Formula  Space group  System  Theory  Ionization energy [eV]
monoclinic Bi3SbTe6  Pm, No. 6  two-dimensional (2D) nanosheet, 1 layer  LDA  5.46